Within DFT (r2SCAN), the fcc Cu(111) / L12 Ni3Si(111) junction (stacking listed from the bottom, 4:1 coincidence supercell, up to 1.6% strain, close-packed rows aligned) (remark: this method missed its lab check; an idealized interface; it has moments that may be an artifact) is found to have a work of adhesion between lower Cu and upper Ni3Si of 3.37 J/m^2.